ZrO2, polar orthorhombic phase (Pca21), polar-phase (001) in-plane lattice, ε_∥ = +1%, this phase in its lowest-energy epitaxial orientation | r²SCAN+rVV10 | average Bader charge per Zr atom: 2.69 e | average Bader charge per O atom: -1.35 e